{"compound": "La-doped TiO2 glass (24 cation % La)", "method": "r2SCAN+rVV10", "remark": "a learned potential made the glass; this method failed its lab check; its conductivities tend to be low", "Allen-Feldman thermal conductivity at 100 K [W m⁻¹ K⁻¹]": 0.439, "Allen-Feldman thermal conductivity at 150 K [W m⁻¹ K⁻¹]": 0.633, "Allen-Feldman thermal conductivity at 200 K [W m⁻¹ K⁻¹]": 0.776, "Allen-Feldman thermal conductivity at 250 K [W m⁻¹ K⁻¹]": 0.878, "Allen-Feldman thermal conductivity at 400 K [W m⁻¹ K⁻¹]": 1.04, "Allen-Feldman thermal conductivity at 500 K [W m⁻¹ K⁻¹]": 1.10}
{"compound": "germanium-arsenic-selenium glass (14 at.% Ge, 22 at.% As and 64 at.% Se)", "method": "r2SCAN+rVV10", "remark": "a learned potential made the glass; this method failed its lab check; its conductivities tend to be low", "Allen-Feldman thermal conductivity at 600 K [W m⁻¹ K⁻¹]": 0.141}